1. φ-AgIn2 in I4/mcm, V substituting for In, 1 in 16: DFT-PBEsol substitutional energy 1.7 eV